First-principles data

Compound; Space group; System; Theory; Remark; Result
coesite (SiO2); -; uniaxial strain ε = -1.6% along [001]; HSE06; -; longest distance from Si to its first shell of neighbours 1.621 Å
KPbTa2O6; #225; -; HSE03; -; calculated band gap 0.00 eV
CsTlCd2Sb2; #164; -; MACE-MPA-0 (machine-learned potential); -; "elastic constant C44 10.77 GPa; Poisson's ratio (Hill average) 0.303; longitudinal speed of sound in a polycrystal 2.240 km/s; transverse speed of sound in a polycrystal 1.190 km/s; elastic Debye temperature 120.4 K"
RuPd3; Pm-3m; -; r²SCAN; -; formation energy 0.23 eV per atom
Cu4Al2InBS8; C2; +1% biaxial strain in the (001) plane; TM; -; calculated band gap 1.43 eV
NbW2AgAl5; #5; -; MACE-MPA-0 (machine-learned potential); -; formation energy -0.04 eV per atom
MoNi3; #166; in the MoPd3 lattice; MACE-MPA-0 (machine-learned potential); -; "shear modulus (Hill average) 20.51 GPa; Young's modulus (Hill average) 48.56 GPa; elastic constant C11 74.38 GPa; elastic constant C12 35.82 GPa; elastic constant C13 0.69 GPa; elastic constant C33 36.56 GPa"
NbAg3; #129; uniaxial strain ε = -1% along [001]; r²SCAN-L; -; density of states within about 0.2 eV of the Fermi level 0.453 states/eV per atom
HfZr4N4; #87; -; PBEsol; -; formation energy -1.79 eV per atom
NbMoRuCo; F-43m; +2.4% uniaxial strain along [111], other dimensions held; PBEsol; -; "density of states within about 0.2 eV of the Fermi level 1.712 states/eV per atom; mean Fermi velocity 1.790 10⁵ m/s; spin polarisation near the Fermi level -25.82 %; largest spin moment on one atom 0.860 μB; magnetocrystalline anisotropy (positive for an easy axis) -0.005 meV/atom; magnetocrystalline anisotropy per volume (positive for an easy axis) -0.060 MJ/m³"
VAg6In; #123; -; r²SCAN; not the ground state; "transverse speed of sound in a polycrystal 1.651 km/s; elastic Debye temperature 212.6 K"
KIrSe2; P-3m1; -; HSE06; -; bulk modulus 65 GPa
MnFe8Pd3; #47; -; HSE06; -; formation energy -0.20 eV per atom
Sr2CaPBi; #123; -; LDA; -; volume 33.6 Å³ per atom
Y2ZrIr3; #123; +2% (001) biaxial strain; LDA; doubtful; density of states within about 0.2 eV of the Fermi level 0.649 states/eV per atom
SbGa2NAs2; Imm2; -; HSE06; -; density of states within about 0.2 eV of the Fermi level 0.216 states/eV per atom